First-principles data

amorphous In-Ga-Zn oxide (In:Ga:Zn = 3:1:1), O atom (bonded to 3 In and 1 Ga at 1.83 to 2.29 Å), defect-free, quenched sample 8 by r2SCAN (remark: such values missed their lab check; a learned potential made the glass) -> C_Q (e²qQ/h) of ¹⁷O 2.27 MHz, asymmetry ηQ of the quadrupole coupling tensor 0.68
amorphous In-Zn oxide (In:Zn = 5:1), O atom (bonded to 2 In and 2 Zn; 2.55 Å from the defect) at interstitial H (charge +1; as a hydroxyl; nearest metals Zn at 2.5 Å, In at 2.6 Å, In at 2.6 Å, In at 3.0 Å and Zn at 3.2 Å) by LAK on r2SCAN geometries (remark: such values missed their lab check; a learned potential made the glass; the sign means little, as η is near 1) -> C_Q (e²qQ/h) of ¹⁷O 1.77 MHz
In-Zn-O in the amorphous phase (In:Zn at. ratio 1:1), O atom (bonded to 1 In and 2 Zn at 1.93 to 2.07 Å), defect-free, melt-quenched sample 7 by HSE06 on r2SCAN geometries (remark: such values missed their lab check; a learned potential made the glass) -> C_Q (e²qQ/h) of ¹⁷O 5.48 MHz
Ga-Zn-O in the amorphous phase (Ga:Zn at. ratio 5:1), O atom (neighbours Ga at 1.89 Å (which has 4 O), Ga at 1.93 Å (4 O), Ga at 1.94 Å (4 O); 2.22 Å from the defect) at an O vacancy (charge +2; the missing O was bonded to 3 Ga; nearest metals Ga at 2.2 Å, Ga at 2.3 Å, Ga at 2.4 Å, Ga at 2.9 Å and Ga at 3.3 Å) by HSE06 on r2SCAN geometries (remark: such values missed their lab check; a learned potential made the glass) -> C_Q (e²qQ/h) of ¹⁷O 7.37 MHz, asymmetry ηQ of the quadrupole coupling tensor 0.19
In-Zn-O in the amorphous phase (In:Zn at. ratio 2:1), O atom (bonded to 3 In and 1 Zn; 2.99 Å from the defect) at an O vacancy with one H 3.1 Å away (charge -1; as H on metal; the missing O was bonded to 3 In; the metals nearest to the vacant site are In at 1.5 Å, In at 2.1 Å, In at 2.4 Å, Zn at 2.4 Å and In at 3.6 Å) by LAK on r2SCAN geometries (remark: such values missed their lab check; a learned potential made the glass; it may ionize in a larger cell; metals trap two of the electrons, and in HSE06 such forms are almost never as stable as charge +1; includes a lasting rearrangement of the glass) -> C_Q (e²qQ/h) of ¹⁷O 2.10 MHz
Ga-Zn-O in the amorphous phase (Ga:Zn at. ratio 1:1), O atom (bonded to 2 Ga and 1 Zn; 3.69 Å from the defect) at interstitial H (charge +1; as a hydroxyl; nearest metals Ga at 2.4 Å, Ga at 2.4 Å, Zn at 2.5 Å, Zn at 2.6 Å and Zn at 2.9 Å) by HSE06 on r2SCAN geometries (remark: such values missed their lab check; a learned potential made the glass) -> C_Q (e²qQ/h) of ¹⁷O 6.35 MHz
In-Ga-O in the amorphous phase (In:Ga at. ratio 1:1), O atom (bonded to 3 In and 1 Ga at 1.90 to 2.29 Å), defect-free, melt-quenched sample 8 by HSE06 on r2SCAN geometries (remark: such values missed their lab check; a learned potential made the glass) -> C_Q (e²qQ/h) of ¹⁷O 2.44 MHz
Ga-Zn-O in the amorphous phase (Ga:Zn at. ratio 1:2), O atom (bonded to 4 Zn; 3.33 Å from the defect) at interstitial H (charge +1; as a hydroxyl; nearest metals Zn at 2.4 Å, Zn at 2.5 Å, Zn at 2.6 Å, Zn at 3.2 Å and Zn at 3.2 Å) by r2SCAN (remark: such values missed their lab check; a learned potential made the glass; the sign means little, as η is near 1) -> C_Q (e²qQ/h) of ¹⁷O -2.63 MHz, asymmetry ηQ of the quadrupole coupling tensor 0.97
amorphous In-Ga-Zn oxide (In:Ga:Zn = 2:3:1), O atom (bonded to 2 In, 1 Ga and 1 Zn; 3.01 Å from the defect) at interstitial H (charge +1; as a hydroxyl; nearest metals Ga at 2.5 Å, In at 2.6 Å, In at 2.8 Å, In at 2.8 Å and In at 3.1 Å) by LAK on r2SCAN geometries (remark: such values missed their lab check; a learned potential made the glass) -> C_Q (e²qQ/h) of ¹⁷O 2.67 MHz
Ga-Zn-O in the amorphous phase (Ga:Zn at. ratio 2:1), O atom (bonded to 2 Ga and 1 Zn at 1.86 to 2.12 Å), defect-free, melt-quenched sample 7 by HSE06 on r2SCAN geometries (remark: such values missed their lab check; a learned potential made the glass) -> C_Q (e²qQ/h) of ¹⁷O 4.50 MHz
In-Ga-O in the amorphous phase (In:Ga at. ratio 3:1), O atom (bonded to 4 In at 2.09 to 2.56 Å), defect-free, melt-quenched sample 6 by r2SCAN (remark: such values missed their lab check; a learned potential made the glass; the sign means little, as η is near 1) -> C_Q (e²qQ/h) of ¹⁷O -2.39 MHz, asymmetry ηQ of the quadrupole coupling tensor 0.96
glassy Ga2O3, O atom (bonded to 3 Ga; 3.00 Å from the defect) at interstitial H (charge -1; as a hydroxyl; nearest metals Ga at 2.4 Å, Ga at 2.4 Å, Ga at 2.9 Å, Ga at 3.3 Å and Ga at 3.4 Å) by r2SCAN (remark: such values missed their lab check; a learned potential made the glass; metals trap two of the electrons; includes a lasting rearrangement of the glass) -> C_Q (e²qQ/h) of ¹⁷O 4.39 MHz, asymmetry ηQ of the quadrupole coupling tensor 0.27